With r2SCAN+U, we obtain for MnSrP₂O₇ in No. 14 an occupation n_3d per Mn atom of 5.2, an occupied Mn 3d band centre relative to the VBM of -2.17 eV, an occupation n_3p per P atom of 1.1, an occupied P 3p band centre relative to the VBM of -6.28 eV, an occupation n_2p per O atom of 5.1 and an occupied O 2p band centre relative to the VBM of -3.92 eV.
Calculations on ordered Hf₁.₅Ti₀.₅N in No. 38 with r2SCAN (remark: elastically unstable) yield a ρ of 11.6 g cm⁻³.